Task: estimate the DFT-r2SCAN result for the (211) surface of BaRh3Si2 (space group Imma).
Answer: surface energy 1.40 J/m2

Task: estimate the r2SCAN+rVV10 result for Mg₃BN₃ (space group No. 194).
Answer: calculated band gap 1.77 eV

Q: What does DFT-r2SCAN give for a (221) slab of ScZr₂Ga₂ (space group No. 127)?
A: The surface energy is 1.83 J/m2.

Q: What does HSEsol give for Y7CuIn8Te16 (space group Cm)?
A: The density is 5.90 g/cm³ and the energy above competing phases is 75 meV/atom.